Simulation summary

crystal; symmetry; functional; result
Al2SeS; R3m; PBE+D3(BJ); "hole effective mass (harmonic mean over directions) 0.509 m0; polycrystalline shear modulus in the Voigt-Reuss-Hill approximation 19.53 GPa; Young's modulus (Voigt–Reuss–Hill average) 48.84 GPa; elastic modulus C11 102.7 GPa; elastic modulus C12 27.01 GPa"
Ca3SiS; Pm-3m; GGA-PBE; bulk modulus B_0 41 GPa